Computed values

According to r2SCAN's bands fitted to HSE06's (with spin-orbit coupling), Mg2HgTe3 (space group I-4m2) (temperature: 900, bands: hse06, carriers: holes, doping: 19) has a band gap of the bands used, in HSE06 with spin-orbit coupling of 1.55 eV.
According to r2SCAN's bands fitted to HSE06's (with spin-orbit coupling), rhombohedral InLuS2 (space group R-3m, rhombohedral) (temperature: 300, bands: hse06, carriers: electrons, doping: 19) has a band gap of the bands used, in HSE06 with spin-orbit coupling of 1.18 eV.
According to r2SCAN's bands fitted to HSE06's (with spin-orbit coupling), Li2HfTiRhIrGeSi (space group R3m) (temperature: 900, bands: hse06, carriers: holes, doping: 19) has a band gap of the bands used, in HSE06 with spin-orbit coupling of 1.93 eV.
At the r2SCAN's bands fitted to HSE06's (with spin-orbit coupling) level, tetragonal InTe2Tl (temperature: 600, bands: hse06, carriers: electrons, doping: 19) shows a band gap of the bands used, in HSE06 with spin-orbit coupling of 0.84 eV.
At the r2SCAN's bands fitted to HSE06's (with spin-orbit coupling) level, rhombohedral Bi2Sn2Sr7 (space group R-3m, rhombohedral) (temperature: 900, bands: hse06, carriers: holes, doping: 19) shows a band gap of the bands used, in HSE06 with spin-orbit coupling of 1.04 eV.
According to r2SCAN's bands fitted to HSE06's (with spin-orbit coupling), tetragonal Au2CuTaTe4 (space group P-42c, tetragonal) has a band gap of the bands used, in HSE06 with spin-orbit coupling of 1.49 eV.
According to r2SCAN's bands fitted to HSE06's (with spin-orbit coupling), rhombohedral Cd7HgS16 (space group R-3, rhombohedral) (temperature: 900, bands: hse06, carriers: electrons, doping: 19) has a band gap of the bands used, in HSE06 with spin-orbit coupling of 1.86 eV.
At the r2SCAN's bands fitted to HSE06's (with spin-orbit coupling) level, tetragonal Al2MgSb4Sn (space group I-4, tetragonal) (temperature: 600, bands: hse06, carriers: electrons, doping: 19) shows a band gap of the bands used, in HSE06 with spin-orbit coupling of 0.69 eV.
According to r2SCAN's bands fitted to HSE06's (with spin-orbit coupling), tetragonal AgB2CuSe4 (space group I-4, tetragonal) (temperature: 900, bands: hse06, carriers: electrons, doping: 19) has a band gap of the bands used, in HSE06 with spin-orbit coupling of 2.58 eV.
According to r2SCAN's bands fitted to HSE06's (with spin-orbit coupling), orthorhombic CdSb2 (space group Pna21, orthorhombic) has a band gap of the bands used, in HSE06 with spin-orbit coupling of 1.18 eV.
According to r2SCAN's bands fitted to HSE06's (with spin-orbit coupling), orthorhombic In4Se2Te (space group Pnnm, orthorhombic) (temperature: 600, bands: hse06, carriers: electrons, doping: 19) has a band gap of the bands used, in HSE06 with spin-orbit coupling of 0.52 eV.
According to r2SCAN's bands fitted to HSE06's (with spin-orbit coupling), monoclinic N6ScY5 (space group C2/m, monoclinic) has a band gap of the bands used, in HSE06 with spin-orbit coupling of 1.03 eV.
At the r2SCAN's bands fitted to HSE06's (with spin-orbit coupling) level, orthorhombic Ge3NaP3 (space group Pmc21, orthorhombic) (temperature: 300, bands: hse06, carriers: holes, doping: 19) shows a band gap of the bands used, in HSE06 with spin-orbit coupling of 2.01 eV.
At the r2SCAN's bands fitted to HSE06's (with spin-orbit coupling) level, tetragonal Ag2SiTe4Zn (space group I-4, tetragonal) (temperature: 600, bands: hse06, carriers: electrons, doping: 19) shows a band gap of the bands used, in HSE06 with spin-orbit coupling of 1.38 eV.
According to r2SCAN's bands fitted to HSE06's (with spin-orbit coupling), monoclinic AsSbTe3 (space group C2/m, monoclinic) (temperature: 600, bands: hse06, carriers: electrons, doping: 19) has a band gap of the bands used, in HSE06 with spin-orbit coupling of 0.35 eV.
According to r2SCAN's bands fitted to HSE06's (with spin-orbit coupling), tetragonal MoO4Pb (space group I41/amd, tetragonal) (temperature: 900, bands: hse06, carriers: electrons, doping: 19) has a band gap of the bands used, in HSE06 with spin-orbit coupling of 3.77 eV.
At the r2SCAN's bands fitted to HSE06's (with spin-orbit coupling) level, rhombohedral Ge2Te3 (space group R-3, rhombohedral) (temperature: 600, bands: hse06, carriers: electrons, doping: 19) shows a band gap of the bands used, in HSE06 with spin-orbit coupling of 1.11 eV.
According to r2SCAN's bands fitted to HSE06's (with spin-orbit coupling), orthorhombic CuNaSb2 (space group Pna21, orthorhombic) (temperature: 900, bands: hse06, carriers: electrons, doping: 19) has a band gap of the bands used, in HSE06 with spin-orbit coupling of 0.65 eV.
According to r2SCAN's bands fitted to HSE06's (with spin-orbit coupling), orthorhombic Na5NbP4Sr (space group Cmc21, orthorhombic) (temperature: 900, bands: hse06, carriers: holes, doping: 19) has a band gap of the bands used, in HSE06 with spin-orbit coupling of 2.13 eV.
At the r2SCAN's bands fitted to HSE06's (with spin-orbit coupling) level, monoclinic GaK2Sn4Tl (space group Cc, monoclinic) (temperature: 600, bands: hse06, carriers: holes, doping: 19) shows a band gap of the bands used, in HSE06 with spin-orbit coupling of 0.44 eV.
At the r2SCAN's bands fitted to HSE06's (with spin-orbit coupling) level, orthorhombic Cs2Cu7Nb3Te12 (space group Imm2, orthorhombic) (temperature: 300, bands: hse06, carriers: electrons, doping: 19) shows a band gap of the bands used, in HSE06 with spin-orbit coupling of 1.54 eV.
According to r2SCAN's bands fitted to HSE06's (with spin-orbit coupling), cubic As4Sn3 (space group P-43m, cubic) (temperature: 900, bands: hse06, carriers: holes, doping: 19) has a band gap of the bands used, in HSE06 with spin-orbit coupling of 1.02 eV.
According to r2SCAN's bands fitted to HSE06's (with spin-orbit coupling), rhombohedral Ag3Cu3Ta2Te8 (space group R3m, rhombohedral) (temperature: 600, bands: hse06, carriers: electrons, doping: 19) has a band gap of the bands used, in HSE06 with spin-orbit coupling of 1.69 eV.
According to r2SCAN's bands fitted to HSE06's (with spin-orbit coupling), cubic AuBa2P (space group Fm-3m, cubic) (temperature: 600, bands: hse06, carriers: electrons, doping: 19) has a band gap of the bands used, in HSE06 with spin-orbit coupling of 0.97 eV.
According to r2SCAN's bands fitted to HSE06's (with spin-orbit coupling), In2AsP (space group P-4m2) has a band gap of the bands used, in HSE06 with spin-orbit coupling of 0.81 eV.
According to r2SCAN's bands fitted to HSE06's (with spin-orbit coupling), orthorhombic AlBiTe (space group Pnma, orthorhombic) (temperature: 600, bands: hse06, carriers: electrons, doping: 19) has a band gap of the bands used, in HSE06 with spin-orbit coupling of 0.74 eV.
At the r2SCAN's bands fitted to HSE06's (with spin-orbit coupling) level, monoclinic AuS (space group P21/c, monoclinic) (temperature: 600, bands: hse06, carriers: holes, doping: 19) shows a band gap of the bands used, in HSE06 with spin-orbit coupling of 0.69 eV.
According to r2SCAN's bands fitted to HSE06's (with spin-orbit coupling), tetragonal Al2GeHgSb4 (space group I-42m, tetragonal) (temperature: 600, bands: hse06, carriers: electrons, doping: 19) has a band gap of the bands used, in HSE06 with spin-orbit coupling of 0.49 eV.
At the r2SCAN's bands fitted to HSE06's (with spin-orbit coupling) level, orthorhombic Ba3SSn (space group Pnma, orthorhombic) (temperature: 600, bands: hse06, carriers: holes, doping: 19) shows a band gap of the bands used, in HSE06 with spin-orbit coupling of 1.04 eV.
According to r2SCAN's bands fitted to HSE06's (with spin-orbit coupling), monoclinic Cu2S3SiTeZn (space group Cm, monoclinic) has a band gap of the bands used, in HSE06 with spin-orbit coupling of 1.84 eV.
At the r2SCAN's bands fitted to HSE06's (with spin-orbit coupling) level, monoclinic GaInK2Sn4 (space group Cc, monoclinic) (temperature: 600, bands: hse06, carriers: holes, doping: 19) shows a band gap of the bands used, in HSE06 with spin-orbit coupling of 0.77 eV.
According to r2SCAN's bands fitted to HSE06's (with spin-orbit coupling), B2CS (space group I-42d) has a band gap of the bands used, in HSE06 with spin-orbit coupling of 2.20 eV.